First-principles data

According to GGA-PBEsol, O1 Pb4 Sb2 in I4/mmm, #139 (remark: without LO-TO splitting) has an ω_max(Γ) of 142 cm^-1. According to DFT-LDA, Cu1 Sc1 Se2 in R-3m, #166 (remark: without LO-TO splitting) has an ω_max(Γ) of 346 cm^-1.